{"compound": "decomposition of surface-bound CO2 to surface-bound CO and oxygen adatom on Ru(10-11)", "method": "RPBE//rev-vdW-DF2", "transition-state energy referenced to the vapour-phase reactant [eV]": 0.26}
{"compound": "RhCl(PF3)2* → Rh(PF3)2* + Cl* on Rh(111) precovered with 6.4 Cl/nm²", "system": "1.57 nm² cell", "method": "r2SCAN+rVV10//rev-vdW-DF2", "remark": "the same calculation in rev-vdW-DF2 missed its lab check on clean surfaces' barriers; any barrier to entering the layer is left out; the slab's lower magnetic state isn't used", "transition-state energy referenced to the vapour-phase reactant [eV]": -1.67}
{"compound": "reaction MoH2Cp2* → MoH2(cyclo[CCHCHCHCH])(Cp)* + H* on Mo(110) precovered with 11.4 NH per nm²", "system": "1.75 nm² cell", "method": "optB88-vdW//rev-vdW-DF2", "remark": "the same calculation in rev-vdW-DF2 missed its lab check on clean surfaces' barriers; the layer rearranges into a higher form than its reference, and a lower one may exist; the barrier may be too low, as DFT didn't follow the whole path", "transition-state energy referenced to the vapour-phase reactant [eV]": 0.73}
{"compound": "the reaction CH3CHCH2* → CH3CHCH* + H* on Si-terminated C54-TiSi2(111)", "method": "RPBE//rev-vdW-DF2", "transition-state energy referenced to the vapour-phase reactant [eV]": 0.96}